Simulation summary

## 4H-SiC, substitutional Ti impurity at the Si site adjacent to a substitutional F impurity at the C site, 4H polytype, charge 0, spin 1/2, on the hexagonal site of Si and the quasi-cubic site of C, about Cs symmetry, nucleus: Si with 4 C at 1.88 to 1.90 Å, 5.21 Å from the atom with the most spin, mean of 2 alike
DD-PBE0 on HSE06 geometries results
net spin on the atom (in its Voronoi cell): 0.012 electrons

## monoclinic HfO2 (P21/c), W on Hf's site next to Y on Hf's site, charge 0, spin 1/2, about C1 symmetry, nucleus: W with 7 O at 1.92 to 2.22 Å, part of the defect and with the most spin
PBEsol on HSE06 geometries results
net spin on the atom (in its Voronoi cell): 0.684 electrons